| Formula | Space group | Functional | Remark | Mixing energy relative to Ga$_{2}$Al$_{3}$N$_{5}$ and B$_{2}$Al$_{3}$N$_{5}$ in the Imm2 structure [meV atom⁻¹] |
|---|---|---|---|---|
| GaBAl3N5 | Cm | GGA-PBEsol | doubtful: the cell and its end members may not have kept one structure | 36.14 |